## amorphous In-Ga-Zn oxide (In:Ga:Zn = 1:1:4), Zn atom (bonded to 4 O; 3.55 Å from the defect) at interstitial H (charge -1; as a hydroxyl; nearest metals In at 2.4 Å, Zn at 2.5 Å, In at 2.6 Å, Zn at 2.6 Å and Ga at 3.5 Å)
r²SCAN results
remark: not checked against measurements; a learned potential made the glass; it may ionize in a larger cell; metals trap two of the electrons, and in HSE06 such forms are almost never as stable as charge +1; without the cell's charged background, about 0.2 eV higher per unit of positive charge; with the core hole its sign may differ
initial-state Zn 1s binding-energy shift (relative to its element's mean in the defect-free film): -0.52 eV
initial-state Zn 1s binding-energy shift (relative to the same atom without the defect): -0.05 eV

## scission of surface-bound CHOH into surface-bound CH and OH on Rh(211)
r2SCAN+rVV10//rev-vdW-DF2 results
remark: the same calculation in rev-vdW-DF2 missed its lab check; the slab's lower magnetic state isn't used
activation barrier from the adsorbed reactant: 0.92 eV